Simulation summary

formula; case; method; remark; classical barrier for electron capture at charge state +1 (configuration-coordinate diagram) [eV]; Eb (Marcus), electron capture, q = +1 [eV]
baddeleyite-type HfO2; carbon incorporated on the oxygen sublattice, 4-fold Hf-coordinated O site, mean distance 2.20 Å, total magnetic moment 1 μB for q = +1 and 0 μB for q = 0, metastable configuration for q = +1; DD-r2SCAN; "one charge is never the lowest (negative U); such barriers missed their lab check, and real ones can be far lower"; 0.96; 0.80